Calculated properties

Formula  Space group  Theory  Result  observed
GaAsO4  C2221  r2SCAN+rVV10  density 4.12 g cm⁻³; cohesive energy (E_coh) 4.58 eV/atom  GaAsO4 (hexagonal, P3121): density = 4.2 g/cm³ (calculated from X-ray cell)
CaTaN₂  Fd3̄m, no. 227  r2SCAN  density 8.62 g cm⁻³; ΔE vs. competing phases 35 meV per atom; cohesive energy (E_coh) 6.32 eV/atom; total density of states (TDOS) at EF 0.22 per eV per atom  -
L-SbOF  Pnma, no. 62  optB86b-vdW  density 5.07 g cm⁻³  -
Cu₂Th₅As₂O₈  I4/mmm, no. 139  HSE06  calculated direct gap Eg^dir 0.38 eV  -